Calculated properties

one Hf atom on free-standing monolayer 1T-PtSe2 with one Se vacancy in the upper face was studied in RPBE on r2SCAN+rVV10 geometries (remark: not checked against measurements; may not be converged; from below, a trap on the path costs more to leave), where its through-sheet diffusion barrier from above, starting at the landing site equals 2.93 eV and its permeation barrier through the sheet from the lower side, relative to the adsorption site where the atom lands equals 0.14 eV.
The band of the antisymmetric Zn-F stretch of F bonded to three Zn (mixed with the skeletal bend at Zn bonded to four F and O; skeletal bend at Zn bonded to two F and two O; 12 modes per cell) on fluorinated wurtzite ZnO(10-10), with 11.9 F per nm² (computational cell 1.3 nm² in area) was studied in r2SCAN+rVV10, where its average length of the stretching bonds equals 2.014 angstrom and its Cartesian force constant of the bonded pair projected onto the bond axis equals 4.1 eV/Å².
Within DFT (PBEsol), layered hexagonal (held flat) AlN with Ga on 33.3% of the cation sites (stress-free, one quasi-random Al32Ga16N48 cell) (remark: not checked against measurements) is found to have an energy relative to the wurtzite phase of 316.0 meV per formula unit.
Within hybrid DFT (HSE06), interstitial H (H_i) in zincblende Si0.5Ge0.5 (an ordered alloy, charge 0, spin 1/2, about C3v symmetry, nucleus: Si with 4 Ge at 2.40 to 2.42 Å, 2.41 Å from the atom with the most spin, mean of 3 alike) (remark: this charge is never the stable one; probably depends on the cell's size; sensitive to the k-mesh) is found to have an integrated spin magnetization in the atom's Voronoi volume of 0.025 electrons, a N_p↑ − N_p↓ in the atom's PAW sphere of 0.007 electrons and a d-orbital spin population in the atom's PAW sphere of 0.002 electrons.
Within harmonic transition-state theory on rev-vdW-DF2, the reaction CH3NC(CH3)O* → CH3C(O)NCH2* + H* on Ni(111) (remark: this method missed its lab check on barriers) is found to have a log10 of the rate constant of the forward reaction in s⁻¹ at 200 °C of 6.6, a log10 of the rate constant of the forward reaction in s⁻¹ at 300 °C of 7.6, a log10 of the rate constant of the forward reaction in s⁻¹ at 400 °C of 8.3 and a log10(k_rev/s⁻¹) at 300 °C, per site at unit coverages of 7.0.
Within CCSD(T)//PBE0-D3(BJ), the gas-phase reaction ZnH(OH) → Zn(OH) + H is found to have a BDE at 298 K of 348.6 kJ/mol.
Within rev-vdW-DF2, an ordered monolayer of the phosphonic acid C18H39O3P (R-PO(OH)2 → RPO3H* + ½ H2, R = octadecyl) on bare Au(111) (4.58 molecules per nm², 1 per cell) (remark: this kind of calculation missed its lab check; such changes were mostly too negative; without the herringbone reconstruction) is found to have an overlayer-induced change in work function ΔW of -1.15 eV.
The reaction AcOH → OAc* + H* (by O-H scission, opening one of the surface's Si-O bonds; AcOH = acetic acid) on methylated amorphous SiO2 with 2.8 Si-CH3/nm² and 1.4 OH/nm² (model of SiOCH) (1.45 nm² of surface per supercell) was studied in HSE06-D3(BJ)//r2SCAN+rVV10 (remark: not checked against measurements; one patch of a glass that a learned potential made; the slab may have a lower form), where its reaction energy before product desorption, relative to the separated reactants equals 0.01 eV.